First-principles data

Q: What does MP2 (Psi4, basis: cc-pwCVTZ, core: correlated) give for HF2Si-OSiF3?
A: The reaction energy with a CF radical is -1.208 eV.

Q: What does CCSD(T) at the basis limit give for the compound H₂(H₃SiO)Si–OSiF₃?
A: The reaction energy with a CF radical is -1.005 eV.

Task: estimate the ωB97M-V (Psi4) result for the compound F₂(HO)Si–OSiF₃.
Answer: reaction energy with a CF radical -0.879 eV

Q: What does CCSD(T) (Psi4, jul-cc-pV(D+d)Z) give for the compound H₂(H₃SiO)Si–OSiH₃?
A: The reaction energy with a CF radical is -2.135 eV.

Task: estimate the MP2 (Psi4) result for the compound F₂(HO)Si–OSiH₃.
Answer: reaction energy with a CF radical -1.825 eV

Task: estimate the ωB97M-V (Psi4, def2-TZVPD) result for the compound (H₃C)₃Si–OCH₃.
Answer: reaction energy with a CF radical -3.295 eV